Computed values

Compound; System; Functional; N(E) within ~0.2 eV of EF [states/eV per atom]
TaS2; 2D form; GGA-PBE; 0.524